Calculated properties

At the r²SCAN level, a neutral O vacancy defect (Vac_O) in GaSiO3 (P-31m, #162) (O-rich) shows a defect formation energy of 5.99 eV.
At the r²SCAN level, Ti4MoGe3 (P6322, #182) shows a density of 6.61 g cm⁻³, a decomposition energy (negative if stable) of -14 meV atom⁻¹, a cohesive energy (E_coh) of 5.17 eV/atom and a density of states at the Fermi energy of 0.58 per eV per atom.
According to HSE06, fresnoite-type Rb2V3O8 has a calculated energy band gap of 2.91 eV.
At the r²SCAN level, SrZn4O5 (P63mc, #186) shows a r2SCAN electronic dielectric constant of 4.24.
According to r²SCAN, Ca4AuCd3 (P4/mmm, #123) has a volume of 26.6 Å³ per atom.
In the lab, Ag2S (α) shows a formation enthalpy of -32 kJ/mol (298 K). At the r²SCAN+rVV10 level, Ag2S (silver(I) sulfide) (Cmcm, #63) shows a ΔH_f of -0.11 eV/atom.
According to r²SCAN, AgSn7Ge16O48 (C2, #5) has a density of 5.00 g cm⁻³, a decomposition energy (negative if stable) of 106 meV atom⁻¹ and a cohesive energy (E_coh) of 4.77 eV/atom.
At the the study of adsorption in HSE06+D4 (starting from r²SCAN's structures) level, cubic indium(III) nitride(1 1 0) (remark: at this coverage) shows an E_ads(H) from HSE06+D4 of -1.09 eV.
At the HSE06 level, IrMoSb4C6O6F26 (P1, #1) shows a calculated direct gap E_g^dir of 2.26 eV.
At the r²SCAN level, Zr3Ru4In(11-20) (R-3m, #166) shows a work function of 4.24 eV.
According to r²SCAN, CaAl2As2O7 (R32, #155) has a r2SCAN electronic dielectric constant of 3.03.
At the G₀W₀@HSE06 (with r²SCAN's spin-orbit coupling added) level, spinel zinc indate (start: HSE06) shows a lowest direct HSE06+G0W0 bandgap with SOC of 3.73 eV and an excess of the smallest direct quasiparticle bandgap over the fundamental one in one-shot GW from HSE06, with spin–orbit interaction of 0.03 eV.
At the r²SCAN+rVV10 level, calcite lutetium orthoborate(10-17) (remark: perhaps lowered by a distortion) shows a surface formation energy of 1.36 J m-2.
According to r²SCAN, of the electrons alone, at long wavelengths, Ca4LaO(BO3)3 (LaCOB) (Cm, #8) has an optical anisotropy Δn of 0.033 and an index of refraction (n) of 1.747.
According to NEVPT2, RbLiMgO2 (C2/m, #12) (ion: Co2+, site: Mg) has a Co²⁺ ⁴A_2 → ⁴T_1(F) transition energy of 0.9 eV and a d–d excitation energy to the ⁴T_1(P) state of Co(II) of 2.48 eV.
According to r²SCAN, ThRhSi3 (I4mm, #107) has a magnetic moment per atom of 0.00 μB per atom.